Within r2SCAN+rVV10, monolayer W0.5Mo0.5S2 stacked on monolayer PtTe2 is found to have an interlayer binding energy per unit area of 15.9 meV/Å², a vertical distance between the layers of 3.57 angstrom and an interfacial dipole step ΔV of 0.0892 eV. ScSe(100) (Fm-3m)/Li2PdO2(001) (Immm) was studied in r2SCAN+rVV10 (remark: this method failed a lab check: work of separation), where its interfacial work of separation equals 1.80 J/m².